Simulation summary

Calculations on Sr2Ag3RuO6 (C2/m) with r²SCAN+SOC yield a magnetic anisotropy constant of 0.036 MJ/m³ and a magnetic anisotropy energy of 0.045 meV per magnetic atom.

Calculations on SnGe2Se3 (P3m1) with r²SCAN+rVV10 yield a volume of 24.3 Å³/atom.

Calculations on Cr2ScNa3S6 (C2/m) with r²SCAN yield a largest spin moment within a sphere of 2.80 μB.

With r²SCAN, we obtain for La6AgAl (I4/mmm) an interband ε2 (3 eV) of 8.4 and an interband ε2 (5 eV) of 4.0.

With r²SCAN, we obtain for BaAu4Sn (Cmcm) a formation energy of -0.43 eV/atom.

Calculations on SrCaZn10 (Pmmm) with r²SCAN yield an electrons per atom (filled shells, Zn 3d) of 10 and a band centre from the Fermi level (filled shells, Zn 3d) of -7.60 eV.

With r²SCAN+rVV10, we obtain for Nb3OBr7 (P3m1) a hole mass (in the ab plane) of 6.2 m_e and a hole mass (along c) of 6.2 m_e.

With r²SCAN, we obtain for Zn2Ir4FeGe (P4/mmm) a states at the Fermi level per eV per atom of its element (Fe 3d) of 0.16, a states at the Fermi level per eV per atom of its element (Ir 5d) of 0.22, a states at the Fermi level per eV per atom of its element (Zn 3d) of 0.008, a states at the Fermi level per eV per atom of its element (Ge 4s) of 0.014 and a states at the Fermi level per eV per atom of its element (Ge 4p) of 0.066.

With r²SCAN+rVV10, we obtain for C9H4Br3N (P2_1/c) an electron mass (along a) of 3.2 m_e.

Calculations on NpPb2RbI8 (P2/m) with r²SCAN+U yield a magnetic moment of 0.33 μB/atom.

Calculations on FeLiNaCl4 (Imma) with r²SCAN+U yield a nearest neighbours (Fe–Cl) of 2.34 Å, a nearest neighbours (Li–Cl) of 2.58 Å and a nearest neighbours (Na–Cl) of 2.72 Å.

Calculations on Bi4AuRh3Sr2 (P-4m2) with r²SCAN+rVV10 yield an electrons per atom (filled shells, Bi 6p) of 3.5 and a band centre from the Fermi level (filled shells, Bi 6p) of -3.31 eV.

Calculations on U3AcCs2O12 (R-3m) with HSE06 yield a calculated band gap of 0.00 eV.

Calculations on monoclinic NbTe2 (C2/m) with r²SCAN+rVV10 yield a reflectance (450 nm) of 41 %, a reflectance (550 nm) of 41 %, a reflectance (633 nm) of 42 % and a reflectance (650 nm) of 43 %.

Calculations on Bi4RhNiBa2 (Amm2) with r²SCAN+rVV10 yield a permittivity at 633 nm (ε1) of -1.4 and a permittivity at 633 nm (ε2) of 15.

With r²SCAN, we obtain for TaZr4N4 (I4/m) a shear modulus of 143 GPa, a Young's modulus of 359 GPa, a Poisson ratio of 0.25, a density of 8.58 g/cm³, a hydrostatic bulk modulus of 244 GPa and a universal anisotropy index of 0.16.

With r²SCAN, we obtain for NaBaClF2 (P4mm) a formation energy of -3.29 eV/atom.

With r²SCAN, we obtain for Li2GeAs2 (P21/c) an energy above hull of 41 meV/atom, a cohesive energy of 2.99 eV/atom and a density of 3.78 g/cm³.

Calculations on Mg31ZnO32 (Pm-3m) with r²SCAN+SOC yield a valence spin splitting of 0.00 meV, a valence spin splitting coefficient α of 0.00 eV Å, a conduction spin splitting of 0.00 meV and a conduction spin splitting coefficient α of 0.00 eV Å.

With r²SCAN, we obtain for GaInSc2 (P4/mmm) a resistivity times mean free path along worst axis of 19.3 ×10⁻¹⁶ Ω m².

Calculations on Y3Pd12Al (P4/mmm) with r²SCAN yield a mean Bader charge (Y) of 1.73 e, a mean Bader charge (Pd) of -0.57 e and a mean Bader charge (Al) of 1.68 e.

Calculations on KAg2CuCl6 (P1) with HSE06 yield a sizes of the largest moments within atomic spheres (Cu) of 0.66 μB.

Calculations on Pt3BiO8 (P6_3mc) with r²SCAN yield a volume of 13.5 Å³/atom.

Calculations on Zn3Cr2Mo4C3 (C2/c) with r²SCAN yield a magnetic moment of 0.30 μB/atom.